DFT results

Task: estimate the PBEsol+DMFT result for C10H2CuF12O4 (P-1) (at 3 GPa).
Answer: largest persistent d-electron local moment in the paramagnet 0.830 μ_B and instantaneous d-shell moment (maximum over sites) 0.931 μ_B

Q: What does PBEsol+DMFT give for Co3PdNi4 (C2/m)?
A: The largest persistent d-electron local moment in the paramagnet is 1.298 μ_B, the instantaneous d-shell moment (maximum over sites) is 1.763 μ_B and the quasiparticle mass renormalization is 2.766.

Q: What does PBEsol+DMFT give for CoSb$_3$Se$_3$S$_5$ (Cm, #8)?
A: The largest persistent d-electron local moment in the paramagnet is 0.186 μ_B, the instantaneous d-shell moment (maximum over sites) is 1.338 μ_B and the quasiparticle mass renormalization is 1.085.

Task: estimate the PBEsol+DMFT result for Al$_2$NiSe$_4$ (C2/m, #12) (constrained to the NiCo$_2$Se$_4$ lattice).
Answer: largest persistent d-electron local moment in the paramagnet 0.368 μ_B, instantaneous d-shell moment (maximum over sites) 1.070 μ_B and quasiparticle mass renormalization 1.571

Q: What does PBEsol+DMFT give for NiAg2 (C2/m) (at 16 GPa)?
A: The largest persistent d-electron local moment in the paramagnet is 0.289 μ_B, the instantaneous d-shell moment (maximum over sites) is 0.987 μ_B and the quasiparticle mass renormalization is 2.028.

Q: What does PBEsol+DMFT give for Cr$_2$CN (Pmmn, #59)?
A: The largest persistent d-electron local moment in the paramagnet is 0.249 μ_B, the instantaneous d-shell moment (maximum over sites) is 1.885 μ_B and the quasiparticle mass renormalization is 1.357.

Q: What does PBEsol+DMFT give for Ni2CuSe6 (C2/m)?
A: The largest persistent d-electron local moment in the paramagnet is 0.068 μ_B, the instantaneous d-shell moment (maximum over sites) is 1.076 μ_B and the quasiparticle mass renormalization is 1.077.

Task: estimate the PBEsol+DMFT result for CoRh$_2$MgC (P4/mmm, #123).
Answer: largest persistent d-electron local moment in the paramagnet 0.889 μ_B, instantaneous d-shell moment (maximum over sites) 1.538 μ_B and quasiparticle mass renormalization 2.620

Q: What does PBEsol+DMFT give for CoRuMoNb (F$\bar{4}$3m, #216) (uniaxial strain ε = -1.2% along [111])?
A: The largest persistent d-electron local moment in the paramagnet is 0.688 μ_B, the instantaneous d-shell moment (maximum over sites) is 1.771 μ_B and the quasiparticle mass renormalization is 1.591.

Task: estimate the PBEsol+DMFT result for CuC4N6 (P42/mnm).
Answer: largest persistent d-electron local moment in the paramagnet 0.720 μ_B and instantaneous d-shell moment (maximum over sites) 0.882 μ_B

Q: What does PBEsol+DMFT give for Mn$_5$S$_6$ (P$\bar{3}$1c, #163) (remark: not the ground state)?
A: The largest persistent d-electron local moment in the paramagnet is 2.786 μ_B and the instantaneous d-shell moment (maximum over sites) is 3.147 μ_B.

Task: estimate the PBEsol+DMFT result for Sr2RhAl (R3m).
Answer: largest persistent d-electron local moment in the paramagnet 0.022 μ_B, instantaneous d-shell moment (maximum over sites) 1.008 μ_B and quasiparticle mass renormalization 1.017

Task: estimate the PBEsol+DMFT result for V$_2$ScB$_6$ (P6/mmm, #191) (P6/mmm atomic arrangement with 50% mixed pairs).
Answer: largest persistent d-electron local moment in the paramagnet 0.171 μ_B, instantaneous d-shell moment (maximum over sites) 1.782 μ_B and quasiparticle mass renormalization 1.197

Task: estimate the PBEsol+DMFT result for SrNi2Si2 (I4/mmm).
Answer: largest persistent d-electron local moment in the paramagnet 0.057 μ_B, instantaneous d-shell moment (maximum over sites) 0.971 μ_B and quasiparticle mass renormalization 1.152

Task: estimate the PBEsol+DMFT result for Ni$_3$Fe$_2$Mn$_5$ (P4/mmm, #123).
Answer: largest persistent d-electron local moment in the paramagnet 3.497 μ_B and instantaneous d-shell moment (maximum over sites) 3.660 μ_B

Task: estimate the PBEsol+DMFT result for SnCuOS (P4/nmm, #129) (constrained to the CuGeOS lattice).
Answer: largest persistent d-electron local moment in the paramagnet 0.026 μ_B, instantaneous d-shell moment (maximum over sites) 0.466 μ_B and quasiparticle mass renormalization 1.013